Computed values

At the r2SCAN level, a neutral Fe vacancy (VFe) (next to 4 B, 10 Fe and 1 Mn) in orthorhombic MnFe6CoB4 [Cmm2] (36-atom simulation cell) shows a mean outward relaxation of the nearest neighbours around the defect of -0.035 angstrom and a maximum displacement of a host atom from its unrelaxed position of 0.137 angstrom.